Calculated properties

In-doped wurtzite AlN with In on 33.3% of cation sites, no applied stress, one SQS realization with cell contents Al₃₂In₁₆N₄₈, uniformly poled (one domain) / GGA-PBEsol (remark: not checked against measurements) / elastic constant C11 307 GPa / elastic constant C12 124 GPa / elastic constant C13 101 GPa / elastic constant C33 315 GPa / elastic constant C44 82 GPa
acetylacetone (enol) adsorbed on bare Ta(110), coverage 0.81 per nm², intact / r2SCAN+rVV10 / deformation energy of the surface 0.38 eV / deformation energy of the adsorbate 5.11 eV / interaction energy of the deformed adsorbate and surface -9.42 eV / nonlocal dispersion term of the adsorption energy -0.69 eV
Ni₂Si in Pnma, orthorhombic, single Si self-diffusion hop by the vacancy mechanism, jump vector (0.42, -0.5, -0.23) in fractional coordinates, jump length 3.2 Å / PBEsol + a wind-force scattering model (remark: the same calculation in r2SCAN missed its lab check; its sign is often wrong in transition metals) / electron-wind coefficient K, the wind's effective charge times the resistivity (negative if pushed along the electron flow) (current along the jump) 49 μΩ cm
clean GaN(101̄0) surface, etch step NF3(g) → 3 F (each on 1 Ga) + N (on 1 N), which frees N2 (NF3 breaking its N-F bond), lateral cell size: 0.99 nm² / RPBE//r2SCAN+rVV10 (remark: not checked against measurements) / activation barrier (from the adsorbed state) 0.12 eV / transition-state energy (relative to the separated reactants) 0.29 eV / reverse barrier 7.67 eV / overall barrier (largest rise from any state to a later one) 0.29 eV
interstitial Mg in amorphous In₂O₃, q = +2 e, Fermi level in mid-gap, arithmetic mean over the global-minimum sites of the cells / DD-PBE0 on r2SCAN geometries (remark: not checked against measurements; a learned potential made the glass) / solution energy (against a free Mg atom) -7.18 eV
KNbO₃ perovskite, -3% biaxially strained (001) film, P4mm structure, pseudo-cubic axes a ≤ b, single-domain fixed-strain response at 0 K / r2SCAN+rVV10 with PBEsol's Born charges and ε∞ (remark: this method missed its lab check; the cell is polar, so this may be a frozen ferroelectric's response) / permittivity between fields of ±1 MV/cm (normal to the film) 11.7 / polarization induced by 1 MV/cm (normal to the film, in the stiffer sense) 0.95 μC/cm² / energy density stored at 1 MV/cm (normal to the film, in the stiffer sense) 0.47 J/cm³
polar orthorhombic (Pca21) HfO2 with Ce on 12.5% of the cation sites, with the dopants filling adjacent cation planes in turn, normal to the polar phase's a axis, stress-free, Hf28Ce4O64 cell, uniform polarization reversal with oxygen crossing the cation planes, through Pbcm / r2SCAN+rVV10 (remark: this method missed its lab check; real films switch at far lower fields) / intrinsic coercive field from the path's steepest slope (forward) 15.8 MV/cm / intrinsic coercive field from the path's steepest slope (backward) 15.7 MV/cm
Ru(0001), with a quarter layer of O in hcp hollows (2×2), Hf atom (bonded to 3 N and 5 C, and to O of the surface) of intact adsorbed HfCp(NMe2)3, coverage 0.99 per nm² / RPBE ΔSCF on r2SCAN+rVV10 geometries (remark: not checked against measurements; less sure for a transition metal in a compound) / core-level Hf 4f7/2 binding-energy shift (relative to Hf bonded to 3 N and 5 C in gaseous HfCp(NMe2)3, after adding the adsorbate-free surface's work function) 0.36 eV
3-monolayer-thick WS₂ film stacked AbA/BcB/AbA, site order bottom to top, uppercase = anion, symmetric double-gate doping, Tel = 300 K, fixed ions / rev-vdW-DF2 with spin-orbit coupling (remark: not checked against measurements) / share of the carriers on layer 1 from the bottom with 0.3×10¹³ holes per cm² 0.20 / share of the carriers on layer 2 from the bottom with 0.3×10¹³ holes per cm² 0.60 / share of the carriers on layer 3 from the bottom with 0.3×10¹³ holes per cm² 0.20 / share of the carriers on layer 1 from the bottom with 0.3×10¹³ electrons per cm² 0.32 / share of the carriers on layer 2 from the bottom with 0.3×10¹³ electrons per cm² 0.37 / share of the carriers on layer 3 from the bottom with 0.3×10¹³ electrons per cm² 0.32
the reaction SiH3SiH* → SiH3* + SiH* on Co/Si-terminated CoSi(100) / RPBE//rev-vdW-DF2 (remark: not checked against measurements) / reaction energy (each species adsorbed separately) 0.34 eV
Si–C acid hydrolysis by H₃O⁺(aq) in SiC or SiCO modeled as a Si(OH)₃-CH₂SiH₃ cluster, extra explicit H2O: 2, etchant: 1 mol/L, mechanism: dissociative / B3LYP-D4/C-PCM (remark: this method missed its lab check; probably too high, as the hydronium must stay beside the bond) / Gibbs energy rise at 25 °C (between the two points that set ωB97M-V's barrier) 148.1 kJ/mol
dissociative (e,2e) reaction of gas-phase Nb(O)H₂ leading to neutral NbH₂ and the O⁺ ion / B2GP-PLYP-D3(BJ)//ωB97X-D3(BJ) (remark: not checked against measurements) / thermochemical threshold energy at 0 K 21.64 eV
nitrided SiO₂/4H-SiC (polar faces), Si atom (bonded to 1 O at 1.62 Å, 2 N at 1.75 to 1.76 Å and 1 Si at 2.32 Å; 1.4 Å from the defect's centre; 2.0 Å into the amorphous SiO2 from the interface at the Si face (0001) of 4H-SiC) at an O vacancy (charge 0; 3.0 Å into the amorphous SiO2 from the interface at the Si face (0001) of 4H-SiC) in a stack / PBEsol ΔSCF on HSE06 geometries (remark: atoms' shifts narrowly missed their lab check; one small model of the interface; the frozen core made Si's shifts 12% too large in test molecules; includes this model's interface dipole) / core-level Si 2p binding-energy shift (relative to the mean line inside the 4H-SiC without the defect) 0.86 eV / initial-state part of the Si 2p shift (relative to the mean line inside the 4H-SiC without the defect) 0.29 eV / final-state (screening) part of the Si 2p shift (relative to the mean line inside the 4H-SiC without the defect) 0.57 eV
isolated system of one neutral germanium atom and one neutral iodine atom, lowest-lying state found, unrestricted orbitals / scalar-relativistic r2SCAN / expectation value of S² (0.7 Å apart) 3.76 / expectation value of S² (0.8 Å apart) 0.79 / expectation value of S² (0.9 Å apart) 0.77 / expectation value of S² (1 Å apart) 0.76 / expectation value of S² (1.1 Å apart) 0.76 / expectation value of S² (1.2 Å apart) 0.76
first transition state in the aqueous cleavage of the Si-O bond of Si(OSiH3)2(CH3)-OSiH3 (a cluster model of a low-k organosilicate) by water (helped by H2PO4⁻), 3 further explicit waters, etchant at 1 mol/L, associative path; at this point: Si-O forms / ωB97M-V/SMD//B3LYP-D4 / Si-O Wiberg bond order (bond to the leaving group) 0.69 / intrinsic atomic orbital charge on the central Si 1.77 e / intrinsic atomic orbital charge on the leaving O -0.99 e / Si-O Wiberg bond order (forming bond) 0.23
surface reaction PH(ads) → H(ads) + P(ads) on Rh(111) / rev-vdW-DF2 (remark: the saddle is mainly another motion than the bond's breaking) / P-H distance in the transition state (breaking bond) 1.46 Å / magnitude of the transition state's imaginary frequency (rigid slab) 564 cm-1 / net Bader charge on the adsorbate in the transition state 0.11 e / zero-point correction to the forward barrier -0.04 eV
CaHfO₃ perovskite, coherent (001) layer, biaxial misfit strain um = 0%, Pnma phase / r2SCAN+rVV10 (remark: not checked against measurements; functionals give different space groups) / effective coordination number of Hf 6 / largest displacement of Hf from its ideal site 0.00 Å / largest displacement of O from its ideal site 0.62 Å
B2 surface species on a NiSi₂(111) slab with silicon termination / RPBE//rev-vdW-DF2 (remark: the same calculation in rev-vdW-DF2 missed its lab check) / formation energy (against BH3(g) and H2(g)) 0.30 eV
the aqueous cleavage of the Si-H bond of Si(OSiH3)3-H (a cluster model of silicon's native oxide) by water (helped by F⁻), 3 further explicit waters, etchant at 1 mol/L, associative path / ωB97M-V/C-PCM//B3LYP-D4 (remark: this method missed its lab check) / Gibbs energy of the reactant complex relative to the separated reactants (25 °C) 47.0 kJ/mol / Gibbs energy of the first transition state relative to the separated reactants (Si-O forms and H transfer, 25 °C) 70.1 kJ/mol / Gibbs energy of the intermediate relative to the separated reactants (adduct, 25 °C) 53.1 kJ/mol / Gibbs energy of the second transition state relative to the separated reactants (Si-H breaks and H transfer, 25 °C) 88.7 kJ/mol / Gibbs energy of the product complex relative to the separated reactants (25 °C) -67.7 kJ/mol
HfSi2 in Cmcm, randomly placed Hf atoms on Si sites, 5.9 per 100 lattice sites, or 9% of the Si sites / GGA-PBEsol (remark: many defects may have changed form on relaxing; a cell changed shape, which a film might not allow) / shortest distance from Hf to the nearest Hf 2.71 Å / shortest distance from Hf to the nearest Si 2.50 Å / shortest distance from Si to the nearest Si 2.32 Å
H⁻ + AlH(AsH₃)⁺ ion-pair channel of gas-phase AlH₂(AsH₃) under electron impact / ωB97M-V//ωB97X-D3(BJ) (remark: not checked against measurements) / thermochemical threshold energy at 0 K 8.51 eV
amorphous HfF₄ (a-HfF₄), ligand transfer F* + SiCl2(CH3)2 → Cl* + SiFCl(CH3)2, which hands Cl to a top Hf atom (originally bonded to 6 F), in-plane supercell area: 1.39 nm2 / HSE06-D3(BJ)//r2SCAN+rVV10 (remark: r2SCAN+rVV10 missed its lab check on barriers; one site of one small amorphous model) / activation barrier (from the adsorbed state) 0.67 eV / transition-state energy (relative to the separated reactants) -0.13 eV / reverse barrier (from the adsorbed products) 0.85 eV / overall barrier (largest rise from any state to a later one, desorption included) 0.70 eV
NbRh in Pmma, (001) top surface, current along [010], single crystal with fully diffuse surfaces / PBEsol + a Boltzmann size-effect model (remark: not checked against measurements; its bulk resistivity comes from a calculation that missed its lab check; the lattice has imaginary phonons at 295 K in one or more functionals) / square-wire resistivity at 295 K (5 nm wide) 41.0 μΩ cm / square-wire resistivity at 295 K (10 nm wide) 36.3 μΩ cm / square-wire resistivity at 295 K (20 nm wide) 33.8 μΩ cm
amorphous InGaZnO4 (cooled at 3 K/ps), O atom (bonded to 1 In, 2 Ga and 1 Zn; 2.95 Å from the defect) at an O vacancy (charge +2; the missing O was bonded to 3 Ga; nearest metals Ga at 1.7 Å, Ga at 2.1 Å, Ga at 2.7 Å, Ga at 2.7 Å and In at 3.3 Å) / r²SCAN (remark: such values missed their lab check; a learned potential made the glass; includes a lasting rearrangement of the glass) / quadrupole coupling C_Q of ¹⁷O -2.52 MHz / field-gradient asymmetry η 0.81